According to HSE06, Ti₂GeO₆ (C2) (remark: doubtful: it includes the strain energy of another functional's geometry) has a GeO₂–TiO₂ mixing energy (P3221 endmembers as reference) of -1.267 meV/atom.